Simulation summary

| Compound | System | Functional | Remark | Interstitial energy in the silicon interior with respect to the main interface site [eV] | Relative energy of the interface interstitial (main interface site as zero) [eV] | Site preference energy for N substitution in the interface, measured from the main interface site [eV] | Interstitial impurity energy in bulk β-Si3N4 relative to the main interface site [eV] | Substitutional impurity energy on the N site in bulk β-Si3N4, relative to the main interface site [eV] |
|---|---|---|---|---|---|---|---|---|
| β-Si3N4/Si(111) interface with interstitial Fe | areal density 1.95 × 10¹⁴ cm⁻² | r2SCAN | another sort of site lies lower; energies inside the insulator are largely the cost of charging the slab; an idealized interface; this method failed its lab check | 0.29 | 0.00 | -0.43 | 3.26 | 2.97 |